Simulation summary

[PBEsol + Boltzmann transport with a constant mean free path] Li5In4 [P-3m1], r2SCAN structure (remark: not checked against measurements): Δρ_⊥/ρ_0 (orbital, averaged over three axes, Bλ = 100 T·nm) = 2.0 %, Δρ_⊥/ρ_0 (orbital, averaged over three axes, Bλ = 1000 T·nm) = 37 %, longitudinal orbital MR (three-axis average, field × mean free path = 100 T nm) = 0.93 %, longitudinal orbital MR (three-axis average, field × mean free path = 1000 T nm) = 28 %
[HSE] baddeleyite (zirconium dioxide), Cu_Zr, charge-state-specific ground-state geometry (remark: not checked against measurements): trap level E_t − E_v (2-/3-) = 4.17 eV, d(E_T − E_V)/dp, -2/-3 level = 33 meV/GPa, ∂(E_CBM − ε(-2/-3))/∂P = -36 meV/GPa
[r²SCAN] Hf0.5Zr0.5O2 in the tetragonal P42/nmc phase with 9.38% germanium substitution on the cation sublattice, fully relaxed Zr15Hf14Ge3O64 supercell, one special quasi-random structure (remark: the same calculation in r2SCAN+rVV10 missed its lab check): E − E_Pca2_1 = -15.6 meV per formula unit
[r²SCAN-D4//ωB97X-D3(BJ)] gaseous P(tBu)Cl2, name: (tert-butyl)dichlorophosphine (remark: not checked against measurements): adiabatic IP = 8.38 eV, EA_adiab = 0.97 eV, vertical photodetachment energy of the anion = 2.71 eV
[harmonic transition-state theory on rev-vdW-DF2] H-transfer step from adsorbed CH3CH2C(O)CHCHCHCH to the Mo(110) surface, CH3CH2C(O)CHCHCHCH* → CH3CH2C(O)CHCHCCH* + H* (remark: this method missed its lab check on barriers): log10 k_fwd (s⁻¹) at 200 °C = 10.6, log10 k_fwd (s⁻¹) at 300 °C = 11.1, log10 k_fwd (s⁻¹) at 400 °C = 11.4, log10 of the reverse rate constant in s⁻¹ at 300 °C, per site at unit coverages = 4.1
[transition-state theory on r²SCAN+rVV10] wurtzite CoO(0001) with 5.7 bridging OH per nm² (a model of cobalt's native oxide), reaction Ru(tmm)(CO)3 → C7H5O3Ru* + H* (by C-H scission, and then H2O leaves to the gas, taking the surface's OH with it; Ru(tmm)(CO)3 = tricarbonyl(trimethylenemethane)ruthenium), 1.40 nm² cell, gas at 10 Pa (remark: this method missed its lab check on sticking probabilities; a lower path may exist; with estimated vibrations): E_a(from adsorbed state, 250 °C) in the Arrhenius rate law = 0.83 eV, log10(A / s⁻¹) for the reaction from the adsorbed state at 250 °C = 12.5, decadic logarithm of the rate coefficient in s⁻¹ for reaction out of the adsorbed state at 250 °C = 4.5, log10(k_−1/s⁻¹) for the reverse step at 250 °C = 8.7, log10 γ (γ = reaction probability per collision) at 250 °C = -11.5
[harmonic transition-state theory on optB88-vdW//rev-vdW-DF2] TiCl2* → TiCl* + Cl* on the Si/Ti-terminated C54-TiSi2(131) surface (lattice parameters a < b < c) (remark: the same calculation in rev-vdW-DF2 missed its lab check on barriers; the saddle has no imaginary mode on a rigid slab): log10 k_fwd (s⁻¹) at 200 °C = 0.4, log10 k_fwd (s⁻¹) at 300 °C = 2.6, log10 k_fwd (s⁻¹) at 400 °C = 4.1, log10 of the reverse rate constant in s⁻¹ at 300 °C, per site at unit coverages = 9.3
[rev-vdW-DF2] Zr4Al3 [P6/mmm]: phonon cutoff frequency ν_max, excluding LO–TO splitting = 382 1/cm, ZPE = 0.037 eV per atom, molar vibrational entropy at 298 K (per mole of formula units) = 202.3 J/(mol K)
[ωB97M-V/SMD//B3LYP-D4 with no outer waters] the aqueous conversion of [VO2(C3H2O4)(H2O)]⁻ (distorted trigonal bipyramidal, singlet, ligand bound by 2 carboxyl O) to [VO2(C3H3O4)(OH)]⁻ (tetrahedral, singlet, ligand bound by 1 carboxyl O, protonated at carboxyl O), balanced by liquid water; ligand, in any protonation state: malonate (remark: not checked against measurements): ΔG° at 25 °C = -0.2 kJ mol⁻¹
[r²SCAN+rVV10] polar orthorhombic ZrO2 (space group Pca2_1) with 12.5% of the cations replaced by Sc and 12.5% by Nb, fully relaxed Zr24Sc4Nb4O64 supercell, one special quasi-random structure: V per cation = 33.36 Å^3, average anion off-centering along the polar direction, relative to the fluorite sites = 0.284 Å
[rev-vdW-DF2] clean AlAs(110), band of the umbrella of CH3 bonded to C (3 modes per cell) at the reacting site after the step AsH2C(CH3)3(g) → AsHC(CH3)3* + H* (at two bonded surface atoms (bare Al and bare As)), computational cell 1.4 nm² in area (remark: the product may have lower forms): intensity-weighted harmonic frequency ΣI_iω_i/ΣI_i = 1345 1/cm
[GGA-PBEsol] wurtzite AlN with Sc on 25% of the cation sites, (0001) film at -2% biaxial strain, one quasi-random Al36Sc12N48 cell (remark: the same calculation in r2SCAN+rVV10 missed its lab check): basal-plane high-frequency permittivity ε_∞,11, 3 ∥ c = 5.18, optical dielectric constant along the c-axis = 5.43
[HSE06 at r²SCAN's lattice] alpha-Al2O3 [R-3c], N on O's site, charge 0, C2 symmetry, atom: the defect's N, with 4 Al as neighbours: Einstein wavenumber ν̃_E in the stiffest direction with the remaining atoms held fixed = 694 1/cm
[RPBE] fcc Cu Σ9 (221)[1-10] symmetrical tilt grain boundary containing Si, solute coverage of 1.3 nm⁻² (remark: the same calculation in r2SCAN missed its lab check): segregation energy at the most stable site, relative to the most stable site in bulk Cu (negative = bound) = -0.20 eV
[PBEsol on rescaled r²SCAN geometries] nickel monoaluminide (NiAl) [Pm-3m], free-standing 0.72 nm thick (100) film, 5 atomic planes, Al termination on each side, ordered H adsorption on the top surface at 6.1 atoms nm⁻², [010] transport at 300 K (remark: not checked against measurements; for the clean film: a slightly lower magnetic state may exist): ballistic conductance ratio G/G_clean (same crystallographic direction) = 0.633
[ωB97M-V//PBE0-D3(BJ)] gas-phase reaction TiCl3(NHtBu) → TiCl3 + NHtBu (remark: not checked against measurements; unsure, as CCSD(T) disagrees): ΔH_diss(298 K) of the bond = 304.8 kJ mol⁻¹, Δ_rG (298 K, 1 bar) = 250 kJ mol⁻¹, Δ_rG (500 K, 1 bar) = 211 kJ mol⁻¹, Δ_rG (700 K, 1 bar) = 173 kJ mol⁻¹
[r²SCAN+rVV10] gaseous bis(cyclopentadienyl)dimethylhafnium (HfCp2Me2), C atom (bonded to H, 2 C and Hf; one of 10 alike), isolated molecule: bond length d(C-H) = 1.08 Å, C–C bond length = 1.41 Å, bond length d(C-Hf) = 2.52 Å
[r²SCAN+rVV10] calcium- and tantalum-codoped wurtzite GaN, with 16.7% and 8.33% of cation sites occupied, respectively, unstressed single-domain crystal, disorder represented by a single Ga36Ca8Ta4N48 quasirandom cell (remark: not checked against measurements): piezoelectric stress constant e33 = 1.05 C/m², piezoelectric stress constant e31 = -0.44 C/m², piezoelectric stress constant e15 = -0.32 C/m², effective piezoelectric stress coefficient e31,f of a clamped film = -0.89 C/m²
[one-shot HSE06 on r²SCAN+rVV10 orbitals and geometries] a free-standing (101) film of 7 cation layers cut from non-polar orthorhombic (Pbcn) HfO2, indexed on a 4.9 × 5.7 × 5.2 Å cell, bare (remark: this method missed its lab check; the k-mesh can miss a band edge): IP (bulk VBM, higher-vacuum-level side) = 7.87 eV, bulk-referenced ionization potential on the side with the lower vacuum level = 7.56 eV
[r²SCAN+rVV10] HfO2:Ba (3.12 cat%) in the monoclinic P21/c phase with compensating V_O on 1.56% of sites, polar-phase (001) in-plane lattice, ε_∥ = -2%, this phase in its lowest-energy epitaxial orientation, single quasirandom Hf31BaO63 supercell (remark: not checked against measurements): relative energy with respect to the ferroelectric Pca2_1 film = -20.9 meV per formula unit
[PBEsol ΔSCF on r²SCAN+rVV10 geometries] α-cristobalite SiO2 (101) with silanol number α_OH = 4.9 nm⁻² (single silanols), C atom (in a molecule with no bond to the surface; bonded to 3 H and C) of intact adsorbed MeCHO, 0.61 nm⁻² coverage (remark: not checked against measurements; at best metastable, as a reacted form is lower): core-level C 1s binding-energy shift (relative to C bonded to 3 H and C in gaseous MeCHO) = -0.09 eV
[harmonic transition-state theory on RPBE//rev-vdW-DF2] H-transfer step from adsorbed CHCHCHCCH to the Ru(10-11) surface, CHCHCHCCH* → CHCCHCHC* + H*: log10 k_fwd (s⁻¹) at 200 °C = 10.4, log10 k_fwd (s⁻¹) at 300 °C = 11.0, log10 k_fwd (s⁻¹) at 400 °C = 11.4, log10 of the reverse rate constant in s⁻¹ at 300 °C, per site at unit coverages = 6.6
[DD-r²SCAN] gallium(III) arsenide (GaAs), v_Ga, total magnetic moment 1 μB for q = -2 and 0 μB for q = -3: trap level E_t − E_v (2-/3-) = 0.75 eV, trap depth E_c − E_t (2-/3-) = 0.60 eV
[r²SCAN+rVV10] H-adsorbed RuAl(110) (θ = 12.0 H/nm², initially adsorbate-free surface), periodic surface cell, 1.00 nm² in area (remark: from a provisional projection; r2SCAN+rVV10's magnetism here may be an artefact): mean H-Ru ICOHP (added H bonded to 1 Al and 2 Ru) = -1.71 eV, mean H-Ru bond order ICOBI (added H bonded to 1 Al and 2 Ru) = 0.25, mean H-Al ICOHP (added H bonded to 1 Al and 2 Ru) = -2.27 eV, mean H-Al bond order ICOBI (added H bonded to 1 Al and 2 Ru) = 0.29